IrPdCuAl (#216) | PBEsol | density of states within about 0.2 eV of the Fermi level: 0.377 states/eV per atom | mean Fermi velocity: 5.411 10⁵ m/s | shear modulus (Hill average): 79.35 GPa | Young's modulus (Hill average): 212.2 GPa | elastic constant C11: 271.3 GPa | elastic constant C12: 190.3 GPa
TiNbCu6 (#123) | HSE06 | density of states within about 0.2 eV of the Fermi level: 0.448 states/eV per atom | shear modulus (Hill average): 45.25 GPa | Young's modulus (Hill average): 123.5 GPa | elastic constant C11: 239.2 GPa | elastic constant C12: 73.90 GPa | elastic constant C13: 140.5 GPa
EuZn2GaSi (#107) | TM | density of states within about 0.2 eV of the Fermi level: 0.982 states/eV per atom | spin polarisation near the Fermi level: 79.59 % | largest spin moment on one atom: 6.393 μB
HfNbCGa (#186) | MS2 | density of states within about 0.2 eV of the Fermi level: 0.271 states/eV per atom
Ti3O4 (#139) | HISS | density of states within about 0.2 eV of the Fermi level: 0.220 states/eV per atom
MgIn3 (#139) | HSE06 | density of states within about 0.2 eV of the Fermi level: 0.367 states/eV per atom | mean Fermi velocity: 13.16 10⁵ m/s
SrFe2SiP (#107) | r2SCAN+rVV10 | density of states within about 0.2 eV of the Fermi level: 0.674 states/eV per atom
ZnNi2Cu3 (#191), at the lattice parameters of MgNi2Cu3 | AM05 | density of states within about 0.2 eV of the Fermi level: 0.510 states/eV per atom | largest spin moment on one atom: 0.000 μB
Ta2AgAl5 (P4/mmm) | WC | density of states within about 0.2 eV of the Fermi level: 0.580 states/eV per atom
MoInZn2 (#123) | PBEsol | density of states within about 0.2 eV of the Fermi level: 0.605 states/eV per atom | Drude plasma energy (mean over directions): 6.818 eV | Drude plasma energy (in the basal plane): 7.404 eV | Drude plasma energy (along c): 5.462 eV | resistivity times mean free path, ρλ (mean over directions): 8.112 10⁻¹⁶ Ω m² | resistivity times mean free path, ρλ (in the basal plane): 7.159 10⁻¹⁶ Ω m²
MgHfAs2 (R-3m) | r2SCAN+SOC | density of states within about 0.2 eV of the Fermi level: 0.141 states/eV per atom
Si4C3Ge (#25), +1% isotropic strain within the (001) plane | MS-B86bl | density of states within about 0.2 eV of the Fermi level: 0.096 states/eV per atom | mean in-plane stress, positive in tension: 2.997 GPa